Simulation summary

| compound | case | method | Bader net atomic charge on the reacting Si atom, transition state [e] | Bader net atomic charge on the reacting O atom, transition state [e] | Bader net atomic charge on the reacting Hf atom, transition state [e] | Bader net atomic charge on the reacting N atom, transition state [e] |
|---|---|---|---|---|---|---|
| bare α-quartz SiO2(0001), closed by siloxane bridges | reaction Hf(NEtMe)4 → Hf(NEtMe)3* + NEtMe* (dissociative adsorption), in-plane supercell area 1.44 nm² | r²SCAN+rVV10 | 3.27 | -1.54 | 2.44 | -1.53 |